First-principles data

[r2SCAN] Sr₃Y₂Pd₅ (P4/mmm), species: O2: energy given off on taking up O2 = 11.68 eV per molecule, mass that the first step takes up as O2 = 1.2 %
[r2SCAN] Sm₃Sc₃Pd₂Pt (P6̄2m), species: O2: energy given off on taking up O2 = 12.92 eV per molecule, mass that the first step takes up as O2 = 1.6 %